First-principles data

gas-phase dissociative ionization e⁻ + Ni(CO)2(PMe3) → Ni(CO)(PMe3) + CO⁺ + 2 e⁻
functional: B2GP-PLYP-D3(BJ)//ωB97X-D3(BJ)
remark: not checked against measurements
thermodynamic threshold (T = 0 K): 15.84 eV

SiF2⁻ formation through loss of neutral NH2 in DEA to gaseous SiF2(NH2)
functional: ωB97M-V//ωB97X-D3(BJ)
remark: not checked against measurements
thermodynamic threshold (T = 0 K): 2.18 eV

gas-phase reaction e + AuF3 → AuF2 + F⁺ + 2e
functional: ωB97M-V//ωB97X-D3(BJ)
remark: not checked against measurements
thermodynamic threshold (T = 0 K): 19.16 eV

electron-impact cracking of SiCl3I gas to SiCl2I⁺ + Cl + 2e⁻
functional: r2SCAN-D4//ωB97X-D3(BJ)
remark: not checked against measurements
thermodynamic threshold (T = 0 K): 12.11 eV

gas-phase reaction e + (CF3CO)2O → CF3C(O)OC(O)CF2⁺ + F + 2e with rearrangement of the fragment ion, parent molecule: trifluoroacetic anhydride
functional: r2SCAN-D4//ωB97X-D3(BJ)
thermodynamic threshold (T = 0 K): 12.88 eV

reaction Se(SiH3)Cl(g) + e⁻ → SeCl⁻(g) + SiH3⁺(g) + e⁻
functional: B2GP-PLYP-D3(BJ)//ωB97X-D3(BJ)
remark: not checked against measurements
thermodynamic threshold (T = 0 K): 8.62 eV

gas-phase reaction e + SnH2I → SnH2 + I⁺ + 2e
functional: r2SCAN-D4//ωB97X-D3(BJ)
remark: not checked against measurements
thermodynamic threshold (T = 0 K): 12.31 eV

dipolar dissociation (DD) channel e⁻ + SiH(NCO) → [NCO]⁻ + [SiH]⁺ + e⁻ (gas phase)
functional: ωB97M-V//ωB97X-D3(BJ)
remark: not checked against measurements
thermodynamic threshold (T = 0 K): 8.99 eV

dissociative electron attachment to gas-phase InCl(NH2)2 forming NH2⁻ and InCl(NH2)
functional: ωB97M-V//ωB97X-D3(BJ)
remark: not checked against measurements
thermodynamic threshold (T = 0 K): 2.35 eV

dissociative ionization of gaseous SnF3(NH2) to SnF3⁺ + NH2 + 2e⁻ by electron impact
functional: CCSD(T)//ωB97X-D3(BJ)
remark: not checked against measurements
thermodynamic threshold (T = 0 K): 13.31 eV

reaction SiCl2(NH2)(g) + e⁻ → SiCl2(g) + NH2⁺(g) + 2e⁻
functional: PBE0-D3(BJ)//ωB97X-D3(BJ)
remark: not checked against measurements
thermodynamic threshold (T = 0 K): 13.93 eV

gas-phase dissociative ionization e⁻ + MoCpH(CO)2 → MoH(CO)2⁺ + Cp + 2 e⁻
functional: B2GP-PLYP-D3(BJ)//ωB97X-D3(BJ)
remark: not checked against measurements; a ground state's spin is unsure
thermodynamic threshold (T = 0 K): 12.19 eV

gas-phase ion-pair formation e⁻ + GaH3(py) → GaH2(py)⁺ + H⁻ + e⁻, py: pyridine
functional: ωB97M-V//ωB97X-D3(BJ)
remark: not checked against measurements
thermodynamic threshold (T = 0 K): 7.77 eV

gas-phase ion-pair formation e⁻ + SnMe(NMe2) → SnMe⁺ + NMe2⁻ + e⁻
functional: CCSD(T)//ωB97X-D3(BJ)
remark: not checked against measurements
thermodynamic threshold (T = 0 K): 9.09 eV

electron-induced dipolar dissociation of gaseous AsOF into O⁻ and AsF⁺
functional: CCSD(T)//ωB97X-D3(BJ)
remark: not checked against measurements
thermodynamic threshold (T = 0 K): 13.51 eV

gas-phase electron-impact dissociative ionization AlH2(OSiH3) + e⁻ → SiH3O⁺ (rearranged) + AlH2 + 2e⁻
functional: PBE0-D3(BJ)//ωB97X-D3(BJ)
remark: not checked against measurements
thermodynamic threshold (T = 0 K): 11.82 eV

the gas-phase ion-pair formation e⁻ + Al(AsH3) → Al⁻ + AsH3⁺ + e⁻
functional: r2SCAN-D4//ωB97X-D3(BJ)
remark: not checked against measurements
thermodynamic threshold (T = 0 K): 9.46 eV

electron-impact cracking of GeFCl2 gas to GeCl2⁺ + F + 2e⁻
functional: PBE0-D3(BJ)//ωB97X-D3(BJ)
remark: not checked against measurements
thermodynamic threshold (T = 0 K): 13.17 eV

gas-phase dissociative electron attachment e⁻ + Nb(NtBu)(OH)2 → Nb(NtBu)(OH) + OH⁻
functional: ωB97M-V//ωB97X-D3(BJ)
remark: not checked against measurements; a ground state's spin is unsure
thermodynamic threshold (T = 0 K): 3.67 eV

reaction TiH3(SH)(g) + e⁻ → TiH2(SH)⁻(g) + H(g)
functional: CCSD(T)//ωB97X-D3(BJ)
remark: not checked against measurements
thermodynamic threshold (T = 0 K): 1.03 eV

the gas-phase dissociative ionization e⁻ + SiH2Cl → SiHCl⁺ + H + 2 e⁻
functional: ωB97M-V//ωB97X-D3(BJ)
remark: not checked against measurements
thermodynamic threshold (T = 0 K): 11.50 eV

dipolar dissociation (DD) channel e⁻ + Fe(NO)2 → [NO]⁻ + [Fe(NO)]⁺ + e⁻ (gas phase)
functional: CCSD(T)//ωB97X-D3(BJ)
remark: not checked against measurements
thermodynamic threshold (T = 0 K): 9.27 eV

the gas-phase dissociative ionization e⁻ + SnF4(NMe3) → SnF4⁺ + NMe3 + 2 e⁻
functional: ωB97M-V//ωB97X-D3(BJ)
remark: not checked against measurements
thermodynamic threshold (T = 0 K): 15.51 eV

electron-induced dipolar dissociation of gaseous SiCl2(OH) into Cl⁻ and SiCl(OH)⁺
functional: r2SCAN-D4//ωB97X-D3(BJ)
remark: not checked against measurements
thermodynamic threshold (T = 0 K): 8.58 eV